compound & system & method & remark & d$_{min}$(Ta–N) [Å] & longest Ta–N bond length [Å] & Ta–O bond length to the adsorbate [Å] \\
\hline
distorted form of the adsorbate-free c-TaN(100) surface & surface Ta atom (bonded to 5 N, and to O of the adsorbate; 0.6 Å below the adsorbate-free surface's top heavy atom) beside intact adsorbed iPrOH, adsorbed at a surface density of 0.65 × 10¹⁴ per cm² & r2SCAN+rVV10 & the thin slab distorts; the surface is metastable, as it has a lower form & 2.21 & 2.29 & 2.22 \\